Ag1 Cu1 O4 Pd1 [Imma, no. 74], (001) biaxial strain, ε∥ = +1%, ε⊥ = 0 | DFT (r2SCAN) | DOS within ~0.4 eV of EF: 0.451 states/eV per atom | E_strained − E_unstrained: 1.775 meV/atom | avg. in-plane stress (+ = tension): 2.841 GPa
IrAlO4 [Cmmm] | vdW-DF | DOS within ~0.4 eV of EF: 0.452 states/eV per atom
Cd5 Hf5 Mn1 Zr1 [Imm2, no. 44] | DFT (r2SCAN) | DOS within ~0.4 eV of EF: 0.547 states/eV per atom
CoNi3Au2Sn8 [Pm], on the lattice of CoPd3Au2Sn8 | GAM | DOS within ~0.4 eV of EF: 0.468 states/eV per atom
Cr2 S8 Sr3 [R-3m, no. 166] | DFT (PBEsol) | DOS within ~0.4 eV of EF: 0.337 states/eV per atom | degree of spin polarisation around EF: 84.76 % | largest atomic spin magnetic moment: 1.019 μB
HfNbS4 [P-3m1], +0.8% uniaxial strain along [1-100] | r²SCAN+rVV10 | DOS within ~0.4 eV of EF: 0.345 states/eV per atom | E_strained − E_unstrained: 0.593 meV/atom | uniaxial stress (tension positive): 1.150 GPa
Hf1 Se2 Sn1 Te2 [Pm, no. 6], ε_biax = -3% in the (001) plane | DFT-LDA | DOS within ~0.4 eV of EF: 0.305 states/eV per atom
As1 Lu8 P3 Sb4 [I4/mmm, no. 139], at the lattice parameters of Sc8AsP3Sb4 | hybrid DFT (HSE06) | DOS within ~0.4 eV of EF: 0.091 states/eV per atom